orthorhombic Cd$_{2}$PbO$_{4}$ [#55]
functional: r²SCAN+rVV10
ρ$_{calc}$: 8.89 g/cc
decomposition energy (negative if stable): -17 meV atom⁻¹
E$_{coh}$ per atom: 3.69 eV atom⁻¹

BaZn2N2 [I41/amd]
functional: r2SCAN meta-GGA
G: 26 GPa
modulus of elasticity: 69 GPa

rhombohedral Mg$_{4}$KP$_{3}$ [#166]
functional: r²SCAN+rVV10
V/N: 23.0 Å³/atom

tetragonal CdTl$_{3}$F$_{5}$ [#129]
functional: HSE06 hybrid DFT
calculated smallest direct gap: 3.99 eV

tetragonal NiZr$_{2}$Sb$_{3}$ [#115], spin-paired calculation
functional: r2SCAN meta-GGA
compression modulus: 103 GPa

trigonal VMnSe$_{2}$ [#164]
functional: HSE06 hybrid DFT
calculated bandgap: 2.68 eV

MoP8 [C2/m]
functional: r2SCAN meta-GGA
V/N: 18.1 Å³/atom

monoclinic AlB$_{2}$O$_{4}$F [#8]
functional: r2SCAN meta-GGA
magnetic moment per atom: 0.00 μB/atom

tetragonal HfSrN$_{2}$ [#129]
functional: HSE06 hybrid DFT
calculated bandgap: 2.65 eV

CaRu6P6 [Fmmm]
functional: the learned potential PET-MAD, at its own relaxed structure and not DFT's
V$_{0}$ (MLIP-relaxed structure): 17.42 Å³/atom
E$_{f}$ (MLIP energies, MLIP-relaxed geometries): -0.675 eV atom⁻¹
MLIP energy above competing phases (MLIP-relaxed structures): 103 meV atom⁻¹

rhombohedral NiCl$_{2}$O$_{8}$ [#148]
functional: r²SCAN+rVV10
remark: the magnetic order is undecided
magnetic moment per atom: 0.18 μB/atom

NaLi2BN2 [Pnnm]
functional: r2SCAN meta-GGA
V/N: 10.3 Å³/atom

Tl2MnI6 [P4/mnc]
functional: r²SCAN+U
maximum local magnetic moment: 4.12 μ_B
J$_{s}$: 0.10 T
abs(P(E$_{F}$)): 100 %
energy of the lowest non-ferromagnetic order relative to the ferromagnetic state: 11 meV per magnetic atom

orthorhombic BeB$_{2}$ON$_{2}$ [#36]
functional: r2SCAN meta-GGA
ρ$_{calc}$: 3.30 g/cc
E$_{coh}$ per atom: 6.48 eV atom⁻¹

cubic RhNiRa$_{2}$O$_{6}$ [#225]
functional: r²SCAN+U
E$_{f}$: -1.80 eV atom⁻¹

hexagonal AlSr$_{3}$N$_{3}$ [#176]
functional: HSE06 hybrid DFT
V/N: 19.1 Å³/atom